Calculated properties

formula, space group, method, formation enthalpy [eV per atom]
CsRuPtGe2, I-4m2, revTPSS, -0.24
Na2La2Ti2SiO10, I4/mmm, r²SCAN, -3.21